Formula & Space group & System & Theory & Longest Hf bond length in the first coordination shell [angstrom] & Strain component in the direction normal to (001) [%] \\
\hline
orthorhombic HfO₂ & Pbca & +0.8% (001) biaxial strain & PBE & 2.240 & -0.539 \\